CdIrNiPb (F-43m, #216) was studied in SevenNet-0 (machine-learned potential), where its lowest optical phonon at the zone centre (negative if imaginary) equals 50.89 cm⁻¹.